First-principles data

| Formula | Symmetry | Case | Theory | Remark | Result | experiment |
|---|---|---|---|---|---|---|
| In5Sn6 | C2/m | - | DFT (PBEsol) | - | unit-cell parameter a 6.419 Å; b lattice parameter 11.79 Å; length of lattice vector c 8.279 Å; D_calc 7.207 g/cc; mean nearest-neighbour distance 3.084 Å; lattice angle β of the conventional cell 108.9 ° | - |
| BaScAuTe3 | P21/m | - | HSE06 hybrid DFT | - | shortest interatomic distance 2.778 Å | - |
| PbO2 | Pnnm | - | HSE06 hybrid DFT | doubtful: it includes the strain energy of another functional's geometry | formation enthalpy -0.74 eV per atom | PbO2 (tetragonal, P42/mnm): formation enthalpy -277.4 kJ/mol (298 K) |
| Zn2RhHf | Cmm2, No. 35 | - | r2SCAN meta-GGA | - | volume per atom 15.8 Å³ per atom | - |
| ZnAlSbTe | R3m | - | PET-OMAD-S (machine-learned potential) | - | formation enthalpy -0.26 eV per atom | - |
| AlInCu2S2Se2 | C2, No. 5 | neutral vacancy on the Al sublattice, 32 atoms/cell | r²SCAN+D3(BJ) | doubtful: the moment doesn't fit the electron count, so bands are partly filled on this k-mesh | theoretical width of the largest electronic gap close to E_F 1.012 eV; theoretical highest occupied to lowest unoccupied eigenvalue gap 0.000 eV | - |
| Al2MnV (110) surface | F-43m, No. 216 | film 16.6 angstroms in thickness | HLE16 | - | maximum local spin moment 4.163 μ_B | - |
| Ru2Pd2SbAs | P-4m2 | - | HSE06 hybrid DFT | - | volume per atom 16.9 Å³ per atom | - |
| ZrNbMo | Imma | W substituting for Mo, 12.5% W | r2SCAN meta-GGA | - | unit-cell parameter a 5.370 Å; b lattice parameter 5.571 Å; length of lattice vector c 7.696 Å; mean distance between the dopant and its 6 nearest neighbours 2.724 Å; atomic volume change ΔΩ/Ω_0 0.071 % | - |
| CoNbTi2Hf3Sb2 | Amm2, No. 38 | - | r2SCAN meta-GGA | - | isotropic aggregate V_S 2.761 km s⁻¹; Debye temperature from elastic constants 342.6 K | - |
| CoZrHfSi2 (010) surface | C2/m, No. 12 | film 3.8 angstroms in thickness | DFT (PBEsol) | - | surface energy per unit area 2.58 J m-2 | - |
| LaMg2Si2 | I4/mmm, No. 139 | substitutional As impurity at the Si site, doped with 6.25% arsenic | r2SCAN meta-GGA | - | unit-cell parameter a 4.337 Å; length of lattice vector c 11.51 Å; average nearest-neighbor distance at the doped site 2.597 Å; atomic volume change ΔΩ/Ω_0 0.145 % | - |
| Zn6CdMgS8 | P-42m, No. 111 | - | mTASK | - | theoretical width of the largest electronic gap close to E_F 4.028 eV; theoretical highest occupied to lowest unoccupied eigenvalue gap 4.028 eV | - |
| HgSnCs2Br6 | Fm-3m, No. 225 | substitutional In impurity at the Sn site, 1 in every 4 substituted | r2SCAN meta-GGA | - | mean distance between the dopant and its 6 nearest neighbours 2.699 Å; atomic volume change ΔΩ/Ω_0 -0.636 % | - |
| SrRhBi | P21/m | (010) surface, 9.0 Å film | DFT (PBEsol) | - | density of states N(E) averaged over approximately E_F ± 0.2 eV 0.847 states/eV per atom | - |
| TiMg7H16 | Fm-3m, No. 225 | neutral native Ti interstitial, 24-atom cell, μ_i = μ_i(pure element) | rMS-RPBEl | - | energy of formation 1.29 eV | - |
| Zn2CuPt2Ti2Mg | P-4m2, No. 115 | neutral vacancy on the Pt sublattice (8-fold site), 32-atom cell, μ_i = μ_i(pure element) | WC | doubtful: it includes the strain energy of another functional's geometry | energy of formation 3.77 eV | - |
| Al2In2AsSb3 | P-4m2, No. 115 | neutral vacancy on the Al sublattice, 32-atom cell, μ_i = μ_i(pure element) | MACE-MPA-0 (machine-learned potential) | - | energy of formation 1.75 eV | - |
| 3R-silver gallium oxide | - | - | HSE06 hybrid DFT | - | theoretical width of the largest electronic gap close to E_F 2.019 eV; theoretical highest occupied to lowest unoccupied eigenvalue gap 2.019 eV | band gap 2.4 eV (α) |
| Cu3Sc3SiGe2 | P31m, No. 157 | substitutional Zn impurity at the Cu site, 1 in every 9 substituted | PET-OMAD-S (machine-learned potential) | - | energy of substitution 0.21 eV | - |
| PdTiTe4 | P-3m1, No. 164 | substitutional Ni impurity at the Pd site, 1 in every 4 substituted | r²SCAN+rVV10 | - | energy of substitution 0.19 eV | - |
| AlGaScN3 | P6_3mc, No. 186 | - | r2SCAN meta-GGA | - | unit-cell parameter a 3.257 Å; length of lattice vector c 15.74 Å | - |
| Au4SiGeO6 | P1, No. 1 | - | HSE06 hybrid DFT | - | strong optical absorption onset E_onset at 10 μm⁻¹ 3.803 eV; reflectance R at λ = 589 nm 15.89 %; optical constant n at 589 nm 2.326; imaginary refractive index (589 nm) 0.004; optical constant n at 193 nm 1.987; imaginary refractive index (193 nm) 1.090 | - |
| SnInYBr6 (11-20) surface | P312, No. 149 | film 14.8 angstroms in thickness | HSE06 hybrid DFT | - | electron affinity 2.92 eV | - |